DFT results

| Crystal | Case | Functional | Remark | Result |
|---|---|---|---|---|
| amorphous SiO2 with 4.1×10¹⁴ OH/cm² | reaction O-[C3H9Si]* + AlMe2(OiPr) → O-AlMe(OiPr)* + [C3H9Si]Me (AlMe2(OiPr) = isopropoxodimethylaluminium) at a full inhibitor layer of (dimethylamino)trimethylsilane (bound by SiMe3(NMe2) + H* → SiC3H9* + C2H7N; 2.8 per nm²), in-plane cell area 1.45 nm², pressure of the gas 10 Pa | transition-state theory on ωB97M-V//r2SCAN+rVV10 | not checked against measurements; one patch of a glass that a learned potential made; the slab has a lower form; with estimated vibrations | log10 of net reaction events per site per second at 150 °C, disregarding competing reactions -15.4; log10 of net reaction events per site per second at 250 °C, disregarding competing reactions -13.3; log10 of net reaction events per site per second at 350 °C, disregarding competing reactions -11.9 |
| a-Si3N4 with 4.3 NH2/nm² and 4.3 NH/nm² | reaction N-H* + Mo(NMe2)4 → N-Mo(NMe2)3* + HNMe2 (Mo(NMe2)4 = tetrakis(dimethylamido)molybdenum) at a full inhibitor layer of acetic acid (bound by AcOH + NH2* → C2H3O2* + NH3; 4.3 per nm²), less one molecule per cell,, in-plane cell area 1.16 nm², pressure of the gas 10 Pa | transition-state theory on rev-vdW-DF2//r2SCAN+rVV10 | not checked against measurements; its edge-sharing tetrahedra may be unusually reactive; its electronic state is in doubt; one patch of a glass that a learned potential made; the slab has a lower form; with estimated vibrations | log10 of net reaction events per site per second at 150 °C, disregarding competing reactions -18.2; log10 of net reaction events per site per second at 250 °C, disregarding competing reactions -15.7; log10 of net reaction events per site per second at 350 °C, disregarding competing reactions -14.0 |
| Cu(111) (clean surface) | reaction Ru(tmm)(CO)3 → Ru(tmm)(CO)2* + CO* (Ru(tmm)(CO)3 = tricarbonyl(trimethylenemethane)ruthenium) at a full inhibitor layer of hexafluoroacetylacetone (enol) (bound by Hhfac → C5HO2F6* + ½ H2; 2.7 per nm²), in-plane cell area 1.48 nm², pressure of the gas 10 Pa | transition-state theory on rev-vdW-DF2//r2SCAN+rVV10 | not checked against measurements; a higher saddle may lie on the way; a product has no bond to the surface, and might desorb; from a constrained structure, not a true saddle; the inhibitors move aside, over an unknown barrier; the product can fall back, so it assumes a further step that takes 1 s; with estimated vibrations | log10 of net reaction events per site per second at 150 °C, disregarding competing reactions -25.9; log10 of net reaction events per site per second at 250 °C, disregarding competing reactions -23.3; log10 of net reaction events per site per second at 350 °C, disregarding competing reactions -21.7 |
| Ru(0001) (clean surface) | reaction [C6H17N2Si]* + Ru(chd)(CO)3 → [C6H17N2Si]Ru(chd)(CO)2* + CO (Ru(chd)(CO)3 = tricarbonyl(1,3-cyclohexadiene)ruthenium) at a full inhibitor layer of bis(dimethylamino)dimethylsilane (bound by SiMe2(NMe2)2 → SiC6H17N2* + ½ H2; 1.9 per nm²), in-plane cell area 1.57 nm², pressure of the gas 10 Pa | transition-state theory on optB88-vdW//r2SCAN+rVV10 | not checked against measurements; a spectator ligand has slipped on or left its metal; from a constrained structure, not a true saddle; the true top may be higher; with estimated vibrations | log10 of net reaction events per site per second at 150 °C, disregarding competing reactions -17.9; log10 of net reaction events per site per second at 250 °C, disregarding competing reactions -15.2; log10 of net reaction events per site per second at 350 °C, disregarding competing reactions -13.4 |
| W(110) (clean surface) | reaction MoCl5 → MoCl4* + Cl* at a full inhibitor layer of trimethylamine (bound by NMe3 → C3H8N* + ½ H2; 3.4 per nm²), in-plane cell area 1.48 nm², pressure of the gas 10 Pa | transition-state theory on optB88-vdW//r2SCAN+rVV10 | not checked against measurements; the product can fall back, so it assumes a further step that takes 1 s; with estimated vibrations | log10 of net reaction events per site per second at 250 °C, disregarding competing reactions -2.4; log10 of net reaction events per site per second at 400 °C, disregarding competing reactions -1.7; log10 of net reaction events per site per second at 550 °C, disregarding competing reactions -1.2 |